formula; case; theory; remark; result
neutral Mn atom interacting with a neutral Lu atom in vacuum; lowest electronic state found, relative to the separate atoms; scalar-relativistic r2SCAN; not checked against measurements; "pair potential V(r) at r = 0.3 Å 9792.1 eV; pair potential V(r) at r = 0.35 Å 6500.7 eV; pair potential V(r) at r = 0.4 Å 4396.4 eV; pair potential V(r) at r = 0.45 Å 3040.4 eV; pair potential V(r) at r = 0.5 Å 2159.4 eV; pair potential V(r) at r = 0.6 Å 1157.8 eV"
single gas-phase pair of neutral Ne atoms; lowest electronic state found, relative to the separate atoms; scalar-relativistic LDA; the same calculation in r2SCAN missed its lab check on noble gases' repulsion below 80 eV; "pair potential V(r) at r = 0.1 Å 7640.4 eV; pair potential V(r) at r = 0.125 Å 5358.7 eV; pair potential V(r) at r = 0.15 Å 3953.1 eV; pair potential V(r) at r = 0.2 Å 2389.0 eV; pair potential V(r) at r = 0.25 Å 1564.1 eV; pair potential V(r) at r = 0.3 Å 1056.3 eV"
neutral Ni atom interacting with a neutral La atom in vacuum; lowest electronic state found, relative to the separate atoms; scalar-relativistic r2SCAN; not checked against measurements; "pair potential V(r) at r = 0.7 Å 699.7 eV; pair potential V(r) at r = 0.8 Å 409.0 eV; pair potential V(r) at r = 0.9 Å 237.9 eV"
neutral Si atom interacting with a neutral Os atom in vacuum; lowest electronic state found, relative to the separate atoms; scalar-relativistic Hartree-Fock; "not checked against measurements; lacks spin-orbit coupling, which matters here"; "pair potential V(r) at r = 1.5 Å 11.91 eV; pair potential V(r) at r = 1.6 Å 6.922 eV; pair potential V(r) at r = 1.8 Å 1.379 eV; pair potential V(r) at r = 2 Å -0.773 eV"
an isolated pair of neutral Ca and Co atoms; lowest electronic state found, relative to the separate atoms; scalar-relativistic MP2; "not checked against measurements; far from CCSD(T), as second order isn't enough"; "pair potential V(r) at r = 1.1 Å 32.08 eV; pair potential V(r) at r = 1.2 Å 16.86 eV; pair potential V(r) at r = 1.3 Å 7.431 eV; pair potential V(r) at r = 1.4 Å 2.696 eV"
neutral P atom interacting with a neutral Cu atom in vacuum; lowest electronic state found, relative to the separate atoms; scalar-relativistic MP2; not checked against measurements; "pair potential V(r) at r = 0.5 Å 840.0 eV; pair potential V(r) at r = 0.6 Å 487.8 eV; pair potential V(r) at r = 0.7 Å 275.8 eV; pair potential V(r) at r = 0.8 Å 156.8 eV; pair potential V(r) at r = 0.9 Å 92.36 eV; pair potential V(r) at r = 1 Å 56.48 eV"
an isolated pair of neutral O and Nb atoms; lowest electronic state found, relative to the separate atoms; scalar-relativistic CCSD(T); not checked against measurements; "pair potential V(r) at r = 1.3 Å -0.532 eV; pair potential V(r) at r = 1.4 Å -4.405 eV"
neutral Zn atom interacting with a neutral Tc atom in vacuum; lowest electronic state found, relative to the separate atoms; scalar-relativistic CCSD(T); not checked against measurements; "pair potential V(r) at r = 1.3 Å 36.61 eV; pair potential V(r) at r = 1.4 Å 24.34 eV; pair potential V(r) at r = 1.5 Å 16.01 eV; pair potential V(r) at r = 1.6 Å 10.39 eV; pair potential V(r) at r = 1.8 Å 4.313 eV; pair potential V(r) at r = 2 Å 1.840 eV"
an isolated pair of neutral Be and Ne atoms; lowest electronic state found, relative to the separate atoms; scalar-relativistic ωB97M-V; not checked against measurements; "pair potential V(r) at r = 0.05 Å 8352.8 eV; pair potential V(r) at r = 0.07 Å 5366.2 eV; pair potential V(r) at r = 0.1 Å 3236.2 eV; pair potential V(r) at r = 0.125 Å 2290.3 eV; pair potential V(r) at r = 0.15 Å 1688.0 eV; pair potential V(r) at r = 0.2 Å 995.8 eV"
single gas-phase pair of neutral Pd atoms; lowest electronic state found, relative to the separate atoms; scalar-relativistic PBE0; not checked against measurements; "pair potential V(r) at r = 1.4 Å 35.56 eV; pair potential V(r) at r = 1.5 Å 22.12 eV; pair potential V(r) at r = 1.6 Å 13.56 eV; pair potential V(r) at r = 1.8 Å 4.656 eV; pair potential V(r) at r = 2 Å 1.177 eV; pair potential V(r) at r = 2.2 Å -0.397 eV"
neutral Ru atom interacting with a neutral Ir atom in vacuum; lowest electronic state found, relative to the separate atoms; scalar-relativistic MP2; "not checked against measurements; lacks spin-orbit coupling, which matters here; far from CCSD(T), as second order isn't enough"; "pair potential V(r) at r = 1.5 Å 13.01 eV; pair potential V(r) at r = 1.6 Å 4.724 eV; pair potential V(r) at r = 1.8 Å -2.232 eV"
neutral He atom interacting with a neutral Sn atom in vacuum; lowest electronic state found, relative to the separate atoms; scalar-relativistic Hartree-Fock; not checked against measurements; "pair potential V(r) at r = 0.35 Å 605.4 eV; pair potential V(r) at r = 0.4 Å 428.5 eV; pair potential V(r) at r = 0.45 Å 311.9 eV; pair potential V(r) at r = 0.5 Å 233.5 eV; pair potential V(r) at r = 0.6 Å 140.2 eV; pair potential V(r) at r = 0.7 Å 88.96 eV"
neutral V atom interacting with a neutral Sb atom in vacuum; lowest electronic state found, relative to the separate atoms; scalar-relativistic MP2; "not checked against measurements; less sure, as one determinant describes the pair poorly"; pair potential V(r) at r = 2.4 Å -0.929 eV
an isolated pair of neutral Na and Ga atoms; lowest electronic state found, relative to the separate atoms; scalar-relativistic Hartree-Fock; not checked against measurements; "pair potential V(r) at r = 1 Å 55.77 eV; pair potential V(r) at r = 1.1 Å 35.71 eV; pair potential V(r) at r = 1.2 Å 23.79 eV; pair potential V(r) at r = 1.3 Å 16.46 eV; pair potential V(r) at r = 1.4 Å 11.76 eV; pair potential V(r) at r = 1.5 Å 8.605 eV"
neutral O atom interacting with a neutral Sb atom in vacuum; lowest electronic state found, relative to the separate atoms; scalar-relativistic PBE0; not checked against measurements; "pair potential V(r) at r = 0.5 Å 833.6 eV; pair potential V(r) at r = 0.6 Å 468.5 eV; pair potential V(r) at r = 0.7 Å 276.4 eV; pair potential V(r) at r = 0.8 Å 170.6 eV; pair potential V(r) at r = 0.9 Å 108.1 eV; pair potential V(r) at r = 1 Å 67.71 eV"
an isolated pair of neutral Y and Ba atoms; lowest electronic state found, relative to the separate atoms; scalar-relativistic Hartree-Fock; not checked against measurements; "pair potential V(r) at r = 2.4 Å 2.838 eV; pair potential V(r) at r = 2.6 Å 1.510 eV; pair potential V(r) at r = 2.8 Å 0.642 eV"
neutral Y atom interacting with a neutral Xe atom in vacuum; lowest electronic state found, relative to the separate atoms; scalar-relativistic LDA; not checked against measurements; "pair potential V(r) at r = 1.4 Å 65.34 eV; pair potential V(r) at r = 1.5 Å 46.63 eV; pair potential V(r) at r = 1.6 Å 32.85 eV; pair potential V(r) at r = 1.8 Å 16.33 eV; pair potential V(r) at r = 2 Å 8.032 eV; pair potential V(r) at r = 2.2 Å 3.769 eV"
neutral Se atom interacting with a neutral La atom in vacuum; lowest electronic state found, relative to the separate atoms; scalar-relativistic LDA; not checked against measurements; pair potential V(r) at r = 2.2 Å -5.641 eV
neutral Be atom interacting with a neutral Pb atom in vacuum; lowest electronic state found, relative to the separate atoms; scalar-relativistic PBE0; "not checked against measurements; lacks spin-orbit coupling, which matters here"; "pair potential V(r) at r = 1.4 Å 10.81 eV; pair potential V(r) at r = 1.5 Å 7.033 eV; pair potential V(r) at r = 1.6 Å 4.344 eV; pair potential V(r) at r = 1.8 Å 1.098 eV; pair potential V(r) at r = 2 Å -0.433 eV; pair potential V(r) at r = 2.2 Å -1.043 eV"
neutral F atom interacting with a neutral Pt atom in vacuum; lowest electronic state found, relative to the separate atoms; scalar-relativistic PBE0; "not checked against measurements; lacks spin-orbit coupling, which matters here"; "pair potential V(r) at r = 1.4 Å 3.527 eV; pair potential V(r) at r = 1.5 Å -0.064 eV; pair potential V(r) at r = 1.6 Å -1.999 eV"
neutral Ar atom interacting with a neutral Lu atom in vacuum; lowest electronic state found, relative to the separate atoms; scalar-relativistic PBE0; not checked against measurements; "pair potential V(r) at r = 1.3 Å 43.39 eV; pair potential V(r) at r = 1.4 Å 30.20 eV; pair potential V(r) at r = 1.5 Å 21.12 eV; pair potential V(r) at r = 1.6 Å 14.78 eV; pair potential V(r) at r = 1.8 Å 7.232 eV; pair potential V(r) at r = 2 Å 3.599 eV"
neutral Co atom interacting with a neutral Pb atom in vacuum; lowest electronic state found, relative to the separate atoms; scalar-relativistic MP2; "not checked against measurements; lacks spin-orbit coupling, which matters here; far from CCSD(T), as second order isn't enough"; "pair potential V(r) at r = 1.4 Å 27.65 eV; pair potential V(r) at r = 1.5 Å 15.38 eV; pair potential V(r) at r = 1.6 Å 8.720 eV"
neutral Ag atom interacting with a neutral Bi atom in vacuum; lowest electronic state found, relative to the separate atoms; scalar-relativistic Hartree-Fock; "not checked against measurements; lacks spin-orbit coupling, which matters here"; "pair potential V(r) at r = 2 Å 4.891 eV; pair potential V(r) at r = 2.2 Å 1.801 eV; pair potential V(r) at r = 2.4 Å 0.426 eV"
single gas-phase pair of neutral Ge atoms; lowest electronic state found, relative to the separate atoms; scalar-relativistic ωB97M-V; not checked against measurements; "pair potential V(r) at r = 0.6 Å 899.7 eV; pair potential V(r) at r = 0.7 Å 529.5 eV; pair potential V(r) at r = 0.8 Å 298.4 eV; pair potential V(r) at r = 0.9 Å 172.0 eV; pair potential V(r) at r = 1 Å 103.0 eV; pair potential V(r) at r = 1.1 Å 63.54 eV"